* Bi2Sb2SeSTe4, sheet: DFT-r2SCAN (remark: doubtful: it includes the strain energy of another functional's geometry) alloy formation energy referenced to the corresponding BiSbSeTe$_2$ and BiSbSTe$_2$ sheets -0.211 meV atom⁻¹